First-principles data

Crystal  Symmetry  Case  Functional  Remark  Result
Cs5HBr4  I4/mmm, #139  -  PBEsol  -  bulk modulus B 12 GPa
NaCuCdS2  P3m1, #156  Al_{Cd} defect, on 1 of 9 sublattice sites  HSE06  doubtful  ΔE_sub 0.26 eV
Ga3PAs2  Cmc2_1, #36  (010) facet, d_slab = 10.2 Å  HSE06  -  γ_surf 0.58 J/m^2
V4Ru8Ga3Si  Pmmm, #47  -  PBEsol  -  V/N 13.1 Å^3/atom
K2CdSnS4  I-42m, #121  -  HSE06  -  V/N 26.2 Å^3/atom
Pd2CuIn  P3m1, #156  (11-20) facet, d_slab = 7.3 Å  HSE06  -  work function φ 4.32 eV
RhAg8  I4/mmm  (001) surface, 8.1 Å film  PBEsol  doubtful  electronic DOS in a window of about ±0.2 eV centered on the Fermi energy 0.331 states/eV per atom
Cd2HgZn2S5  Cm  (010) surface, 6.0 Å film  PBEsol  -  E_vac − E_CBM 4.13 eV
BaGeP2  I-42d, #122  (110) facet, d_slab = 10.2 Å  HSE06  -  computed E_gap 1.76 eV
Y2Pd3RhGe4  C222  Cu substituting for Pd (4-fold site), 1 in 9  r2SCAN  -  unit-cell edge length a 5.849 Å; unit-cell parameter b 5.912 Å; length of lattice vector c 10.40 Å; average bond length at the dopant site (4 nearest neighbors) 2.412 Å; ΔV_atom/V_atom -0.113 %
Cd2SnGeP4  I-4, #82  (100) facet, d_slab = 8.7 Å  r2SCAN  -  mean nearest-neighbour distance 2.387 Å; separation of the film's two opposite outermost atomic planes 8.686 Å; smallest interatomic separation 2.204 Å
MgSiO3 post-perovskite  Cmcm  Ir substituting for Mg, 1 in 6  r2SCAN  -  ΔE_sub 8.69 eV
Ta3HfO8  Pmmm, #47  -  PBEsol  -  ΔEf -2.87 eV per atom
VAl5  P6_322, #182  -  HSE06  doubtful: it includes the strain energy of another functional's geometry  ΔEf -0.18 eV per atom
Ba3Ge4  Immm, #71  (010) facet, d_slab = 7.5 Å  optB88-vdW  -  work function φ 3.40 eV
CsRbPuO2Br4  Cm, #8  -  PBEsol  -  largest local magnetic moment (spin contribution) 2.348 μ_B
Ti3CN2  P4/nmm, #129  (100) facet, d_slab = 9.0 Å  HSE06  doubtful: it includes the strain energy of another functional's geometry  γ_surf 3.29 J/m^2
Sr2ZrO4  Pbam  (010) surface, 10.2 Å film  mTASK  -  ionization potential 3.97 eV
TiAl8  I4/mmm, #139  -  LDA  -  V/N 15.6 Å^3/atom
RhPt  I4_1/amd, #141  (110) facet, d_slab = 6.8 Å  OFR2  -  work function φ 4.72 eV
Sr2ZnSi2O7  P-421m  -  r2SCAN  -  computed largest gap near EF 4.596 eV; computed energy of the lowest unoccupied state relative to the highest occupied state 4.596 eV
ZnCo5Al3Si6  P31m  far pair  LDA  -  electronic DOS in a window of about ±0.4 eV centered on the Fermi energy 0.234 states/eV per atom
In3Ga2Al2Sb7  Cm, #8  neutral v_{In} defect (site 2 of 3), calculated in a cell of 42 atoms  PBEsol+D3  doubtful: the moment doesn't fit the electron count, so bands are partly filled on this k-mesh  computed energy of the lowest unoccupied state relative to the highest occupied state 0.000 eV
MnPt6Zn5  Cmmm, #65  (010) facet, d_slab = 6.0 Å  r2SCAN  not the ground state  spin polarization near EF 10.60 %; largest local magnetic moment (spin contribution) 4.079 μ_B
InAl2As3  P1  neutral Al-on-In antisite (site 2 of 2), 24-atom cell, from the pure elements  optPBE-vdW  doubtful: it includes the strain energy of another functional's geometry  energy of formation -0.96 eV
BaCaCu2Si2  P-3m1, #164  (11-20) facet, d_slab = 4.1 Å  HSE06  doubtful  work function φ 3.04 eV
NaVF4  P2_1/c, #14  (001) facet, d_slab = 11.0 Å  r2SCAN  -  largest local magnetic moment (spin contribution) 1.617 μ_B
Y5Sc4In4  I4/m, #87  (101) facet, d_slab = 4.4 Å  PBEsol  -  work function φ 2.73 eV
vanadium monoxide  R-3m, #166  (11-20) facet, d_slab = 6.6 Å  HSE06  -  computed E_gap 0.00 eV
Fr2Te3  Cmc2_1, #36  (110) facet, d_slab = 20.8 Å  HSE06  -  computed minimum direct energy gap 1.452 eV
Cs2AuBi  Cmcm, #63  Sb_{Bi} defect, on 1 of 8 sublattice sites  PBEsol  -  ΔE_sub -0.29 eV
CsH2N  P2_1/m, #11  (110) facet, d_slab = 9.6 Å  LDA  -  ionization potential 2.96 eV